Simulation summary

We ran one-shot HSE06 on r2SCAN+rVV10 orbitals and geometries on an m-Hf0.5Zr0.5O2 (-101) slab in vacuum (P21/c, 7 cation layers) (alternating Hf/Zr atomic layers, clean surfaces) (remark: not checked against measurements; the k-mesh can miss a band edge) and found that its average bulk-based EA of the two surfaces is 1.99 eV.
When an m-HfO2 (011) slab in vacuum (P21/c, 8 cation layers) (double-sided H2O adsorption, 3 per side per 37 Å² cell) is calculated with one-shot HSE06 on r2SCAN+rVV10 orbitals and geometries (remark: not checked against measurements; sensitive to the arrangement of H; the k-mesh can miss a band edge), the average bulk-based EA of the two surfaces is 0.88 eV.
We ran one-shot HSE06 on r2SCAN+rVV10 orbitals and geometries on a substrate-free ZrO2 film 8 cation layers thick, cut parallel to the (100) plane of the tetragonal P42/nmc crystal (bare surfaces, 1 × 2 lateral supercell, indices for lattice parameters 3.6, 3.6 and 5.2 Å) (remark: not checked against measurements; it may have no barrier to the lower form; only metastable; the k-mesh can miss a band edge) and found that its electron affinity from the bulk band edge for the surface with the higher vacuum level is 2.02 eV and its electron affinity χ of the lower-E_vac face, referenced to the bulk conduction band minimum is 1.61 eV.